First-principles data

SrPu$_{2}$O$_{8}$ [C2/m] by r2SCAN => hole mass (along b) 4.3 m_e, hole mass (at 18° from c) 17 m_e, hole mass (at 18° from the normal to the bc plane) 34 m_e